Simulation summary

formula & case & functional & remark & log10 of the net rate per site in s⁻¹ at 150 °C, ignoring competing reactions & log10 of the net rate per site in s⁻¹ at 250 °C, ignoring competing reactions & log10 of the net rate per site in s⁻¹ at 350 °C, ignoring competing reactions \\
\hline
amorphous HfO$_2$ with 6.7×10¹⁴ OH/cm² & reaction HfCl4 → HfCl3* + Cl* at a full inhibitor layer of butyltrihydroxysilane (bound by Si(nBu)(OH)3 + OH* → SiC4H11O3* + H2O; 4.2 per nm²), 1.19 nm² cell, gas at 10 Pa & transition-state theory on ωB97M-V//r2SCAN+rVV10 & not checked against measurements; a lower path may exist; from a constrained structure, not a true saddle; one patch of a glass that a learned potential made; the product can fall back, so it assumes a further step that takes 1 s; the reference layer relaxed to a lower form; the top is only an upper limit; the top may be a constrained point on the way into the layer; with estimated vibrations & -9.6 & -10.4 & -10.8 \\